Formula  Space group  System  Functional  Result
V7O8  I-42m, tetragonal  element: Li  r²SCAN  avg. E_bind per interstitial Li atom 1.58 eV; average Li intercalation voltage 1.58 V; volumetric strain ΔV/V0 due to filling with Li 1.7 %; energy of the Li-filled structure relative to competing phases 24 meV per atom; largest strain induced by full lithium uptake 0.90 %
V2O5  Pnma  element: Li  r²SCAN  avg. E_bind per interstitial Li atom 3.50 eV; average Li intercalation voltage 3.50 V; volumetric strain ΔV/V0 due to filling with Li 2.5 %; number of Li atoms inserted per formula unit 1; energy of the Li-filled structure relative to competing phases 12 meV per atom
MnSc2S4  Fd-3m  element: Li  r²SCAN  avg. E_bind per interstitial Li atom 0.67 eV; average Li intercalation voltage 0.67 V; volumetric strain ΔV/V0 due to filling with Li -0.7 %; number of Li atoms inserted per formula unit 1.5; energy of the Li-filled structure relative to competing phases 134 meV per atom
Nb2O3  C2/c, monoclinic  element: Li  r²SCAN  avg. E_bind per interstitial Li atom 0.53 eV; average Li intercalation voltage 0.53 V; volumetric strain ΔV/V0 due to filling with Li 4.0 %; number of Li atoms inserted per formula unit 1; energy of the Li-filled structure relative to competing phases 363 meV per atom
V2LiO4 spinel  -  element: Li  r2SCAN+U  avg. E_bind per interstitial Li atom 2.40 eV; average Li intercalation voltage 2.40 V; volumetric strain ΔV/V0 due to filling with Li 2.4 %; energy of the Li-filled structure relative to competing phases 6 meV per atom; largest strain induced by full lithium uptake 2.0 %
NbNa3O4  I-43m, cubic  element: Li  r²SCAN  avg. E_bind per interstitial Li atom -0.34 eV; average Li intercalation voltage -0.34 V; volumetric strain ΔV/V0 due to filling with Li 66.9 %; energy of the Li-filled structure relative to competing phases 248 meV per atom
V5O6  Fddd, orthorhombic  element: Li  r²SCAN  avg. E_bind per interstitial Li atom 1.44 eV; average Li intercalation voltage 1.44 V; volumetric strain ΔV/V0 due to filling with Li 1.3 %; energy of the Li-filled structure relative to competing phases 14 meV per atom; largest strain induced by full lithium uptake 1.3 %